r2SCAN meta-GGA run on Mn4Rh5As (P4/m) finished: formation energy from the elements = -0.47 eV atom⁻¹
r²SCAN+rVV10 run on ScTeI (#160) finished: formation energy from the elements = -1.41 eV atom⁻¹
r2SCAN meta-GGA run on Ba3U2Zr2O13 (#139), spin-restricted finished: formation energy from the elements = -3.42 eV atom⁻¹
PBE0 run on KAsF6 (F-43m) finished: formation energy from the elements = -2.54 eV atom⁻¹
r2SCAN meta-GGA run on KCaCo4As4 (P4/mmm) finished: formation energy from the elements = -0.47 eV atom⁻¹
r2SCAN meta-GGA run on Li2HfN2 (#134) finished: formation energy from the elements = -1.00 eV atom⁻¹
r2SCAN meta-GGA run on AgNbO3 (Cmcm) finished: formation energy from the elements = -2.07 eV atom⁻¹
r2SCAN meta-GGA run on Ce3TlC (#221) finished: formation energy from the elements = -0.43 eV atom⁻¹
r2SCAN meta-GGA run on Sr6Mn5Re6O32 (#148) finished: formation energy from the elements = -2.25 eV atom⁻¹
r2SCAN meta-GGA run on Cs2Ti2O5 (C2/m) finished: formation energy from the elements = -2.90 eV atom⁻¹
rev-vdW-DF2 run on TlAuO (#69) finished: formation energy from the elements = -0.36 eV atom⁻¹
r²SCAN+D4 run on Pt5Te2Cl8 (#12) finished: formation energy from the elements = -0.54 eV atom⁻¹
r²SCAN+rVV10 run on BiCu2O4 (I41/a) finished: formation energy from the elements = -1.00 eV atom⁻¹
r2SCAN meta-GGA run on LuVNi2Sb2 (#122) finished: formation energy from the elements = -0.54 eV atom⁻¹
r²SCAN+rVV10 run on Cs2ReCl6 (Fm-3m) finished: formation energy from the elements = -1.72 eV atom⁻¹
r2SCAN meta-GGA run on TiVNi6 (#194) finished: formation energy from the elements = -0.32 eV atom⁻¹
HSEsol run on BaZnOTe (Cmcm) finished: formation energy from the elements = -1.73 eV atom⁻¹
r2SCAN meta-GGA run on NaBa2As (#166) finished: formation energy from the elements = -0.80 eV atom⁻¹
PBE0 run on thallium(I) hexafluoroantimonate (#148) finished: formation energy from the elements = -2.38 eV atom⁻¹
HSEsol run on BaMgO2 (I-42d) finished: formation energy from the elements = -2.62 eV atom⁻¹
r2SCAN meta-GGA run on PdCuAu (#123) finished: formation energy from the elements = -0.12 eV atom⁻¹
r²SCAN+U run on Sr2CrOsO6 (#124) finished: formation energy from the elements = -2.45 eV atom⁻¹
r2SCAN meta-GGA run on lutetium sesquisulfide (#62) finished: formation energy from the elements = -2.27 eV atom⁻¹
r²SCAN+rVV10 run on NiFeSe4 (#14) finished: formation energy from the elements = -0.34 eV atom⁻¹